Calculated properties

compound & case & functional & remark & result \\
\hline
neutral In atom interacting with a neutral Xe atom in vacuum & collision: head-on, energy: CM frame, electronic state: lowest found & scalar-relativistic PBE0 & not checked against measurements & distance of closest approach (at 1 eV) 2.639 Å; distance of closest approach (at 3 eV) 2.313 Å; distance of closest approach (at 10 eV) 1.944 Å; distance of closest approach (at 30 eV) 1.613 Å; distance of closest approach (at 100 eV) 1.273 Å; distance of closest approach (at 300 eV) 1.006 Å \\
amorphous In-Ga-Zn oxide (In:Ga:Zn = 2:1:2) & O atom (bonded to 1 In and 3 Zn at 1.96 to 2.21 Å), defect-free, quenched sample 4 & HSE06 on r2SCAN geometries & such values missed their lab check; a learned potential made the glass; the sign means little, as η is near 1 & quadrupole coupling C_Q of ¹⁷O -3.58 MHz \\
normal-density amorphous SiO2 generated by bond switching & one Ar atom, most stable site in a single supercell, center 3.25 Å from the nearest unperturbed host atom, shortest guest–host distance d(Ar–O) = 3.27 Å, static & r2SCAN+rVV10 & the glass is a bond-switching model & Bader charge of Ar 0.00 e; largest displacement of an atom of the glass 0.02 Å; strain energy of the glass 0.00 eV \\
TaCl5 + SiHCl3 → Ta(SiCl3)Cl4 + HCl (silylation, gas phase) & - & CCSD(T)//ωB97X-D3(BJ) & not checked against measurements & reaction enthalpy at 298 K 119.7 kJ/mol \\
clean NiSi(010) (Pnma setting, b the shortest axis) & Mo atom (bonded to 6 F) of intact adsorbed MoF6, areal coverage of 0.89 per square nanometer & RPBE ΔSCF on r2SCAN+rVV10 geometries & its lab check passed, but had no case like this; the thin slab distorts; the surface is metastable, as it has a lower form; partly dissociated, with a bond stretched by over 18%; its calibration, in a metal, may not carry over; at best metastable, as a reacted form is lower; about the mean of a spin-split line; less sure for a transition metal in a compound & core-level Mo 3d5/2 binding energy (from the Fermi level, calibrated to one measured line) 229.68 eV \\
unmodified ruthenium (0001) & ordered monolayer of the sulfonic acid C18H38O3S (R-SO3H → RSO3* + ½ H2, R = octadecyl) & optB88-vdW on rev-vdW-DF2 geometries & not checked against measurements; a small difference, which magnifies errors & reaction energy per added molecule (on going from 3.17 to 3.97 per nm², negative if favourable) -4.5 eV; reaction energy per added molecule (on going from 3.97 to 4.54 per nm², negative if favourable) -4.0 eV \\
the reaction CH2OH* → HCHO* + H* on NbSi2(10-12) & - & non-spin-polarized r2SCAN+rVV10//rev-vdW-DF2 in VASP & the same calculation in rev-vdW-DF2 missed its lab check; these minima needn't be the lowest & forward barrier from the local minimum just before the transition state 0.892 eV; reverse barrier from the local minimum just after the transition state 0.804 eV \\
gaseous ZrCl3I & name: trichloroiodozirconium & ωB97X-D3(BJ) & - & Hirshfeld charge on the Zr atom 0.56 e; Hirshfeld charge on each Cl atom -0.16 e; Hirshfeld charge on the I atom -0.09 e \\
gas-phase dissociation iPr → C3H6 + H & parent molecule: isopropyl radical & ωB97M-V//ωB97X-D3(BJ) & not checked against measurements & bond dissociation energy at 0 K 1.54 eV \\
bare W(110) & reaction Hf(NMe2)4 → C8H23HfN4* + H* (by C-H scission; Hf(NMe2)4 = tetrakis(dimethylamido)hafnium) at a full inhibitor layer of CF3COOH (bound by CF3COOH → C2OF3* + O* + ½ H2; 3.4 per nm²), 1.48 nm² cell, gas at 10 Pa & transition-state theory on rev-vdW-DF2//r2SCAN+rVV10 & not checked against measurements; from a constrained structure, not a true saddle; the adsorbed precursor is ionized, so this holds only at about one per cell; with estimated vibrations & log10 of the rate constant of the reaction from the adsorbed state in s⁻¹ (250 °C) 12.6 \\
H-terminated Si(110) (one H per top Si atom) with 2.4 H per nm² replaced by Cl & surface area of 1.25 nm² per cell & HSE06//r2SCAN+rVV10 & r2SCAN+rVV10 missed its lab check on level shifts & shift of the vacuum level from the unmodified surface (against the potential deep in the slab) 0.50 eV \\
[PdCl4]²⁻ anion in water & square-planar geometry, singlet state & ωB97M-V/SMD//B3LYP-D4 with no outer waters & - & Wiberg bond order from Pd to Cl 0.42 \\
elementary step CH2CC* + O* → CHCC* + OH* on Ir(211) & - & r2SCAN+rVV10//rev-vdW-DF2 & the same calculation in rev-vdW-DF2 missed its lab check & activation barrier from the separately adsorbed reactants 2.22 eV \\
antipolar Pbca phase of Hf0.5Zr0.5O2 with La substituted on 6.25% of the cation sites and 1.56% of the O sites vacant for charge compensation & -2% biaxial strain relative to the polar phase's (001) plane, lowest-energy orientation for this phase, one Hf15Zr15La2O63 SQS cell & r2SCAN+rVV10 & not checked against measurements & energy relative to the polar Pca21 film -37.9 meV per formula unit \\
β-Si3N4(0001) with 6.0 NH2 and 6.0 NH per nm² & C atom (in C4H10AlO; bonded to H, O and 2 C) of the adsorbed product of the step N-H* + AlMe2(OiPr) → N-AlMe(OiPr)* + CH4, coverage 0.67 per nm² & PBEsol ΔSCF on r2SCAN+rVV10 geometries & not checked against measurements; the product may have lower forms & core-level C 1s binding-energy shift (relative to C bonded to H, O and 2 C in gaseous AlMe2(OiPr)) -1.69 eV \\
metallic rhodium (Rh) & vacancy-assisted diffusion of substitutional Ag on Rh sites, path: the lowest for long-range travel & RPBE & the same calculation in PBEsol missed its lab check & migration volume (positive if pressure raises the barrier) 3.0 Å³; slope of the migration barrier with tensile biaxial strain in the (111) plane (minimum over orientations) -85 meV/%; slope of the migration barrier with tensile biaxial strain in the (111) plane (maximum over orientations) -50 meV/%; slope of the migration barrier with tensile strain under uniaxial stress along [100] (minimum over orientations) -121 meV/%; slope of the migration barrier with tensile strain under uniaxial stress along [100] (maximum over orientations) 44 meV/% \\